## Ti5In2Sn (No. 139)
DFT-LDA results
remark: doubtful: it includes the strain energy of another functional's geometry
formation energy: -0.28 eV/atom

## Ca5PdAu4 (No. 123)
DFT-LDA results
remark: doubtful: it includes the strain energy of another functional's geometry
formation energy: -0.76 eV/atom

## RhCu5 (No. 123)
GGA-PBEsol results
formation energy: 0.05 eV/atom

## Y3Co2Sn3 (C2/m)
GGA-PBEsol results
formation energy: -0.57 eV/atom

## ordered Ni4Zn2.5Hg0.5Ge (No. 65)
r²SCAN results
formation energy: -0.14 eV/atom

## Ag2GeTe3 (No. 9)
HSE results
formation energy: -0.15 eV/atom

## CsTiSeS2 (P-1)
r²SCAN results
formation energy: -1.45 eV/atom

## Ta4Ga2N (No. 55)
SevenNet-l3i5 (machine-learned potential) results
formation energy: -0.47 eV/atom

## SbSe2 (C2/m)
rVV10 results
formation energy: -0.20 eV/atom

## PtRh3Al4 (Im-3m)
MACE-MPA-0 (machine-learned potential) results
formation energy: -1.06 eV/atom

## Ge3Si4C3 (No. 8)
DFT-LDA results
remark: doubtful: it includes the strain energy of another functional's geometry
formation energy: 0.26 eV/atom

## Ba4S3O (No. 215)
HSE results
formation energy: -2.14 eV/atom

## Sc3Si5 (No. 189)
PET-OMAD-S (machine-learned potential) results
formation energy: -0.72 eV/atom
measured: Sc3Si5 (AlB2 type, P6/mmm): formation enthalpy -569 kJ/mol (298 K)

## ZrTe (No. 129)
rVV10 results
formation energy: -0.80 eV/atom

## SrPbTi6O14 (No. 6)
DFT-LDA results
remark: doubtful: it includes the strain energy of another functional's geometry
formation energy: -3.24 eV/atom

## K4BiSb3S4Se4 (No. 8)
r²SCAN results
remark: doubtful: it includes the strain energy of another functional's geometry
formation energy: -0.81 eV/atom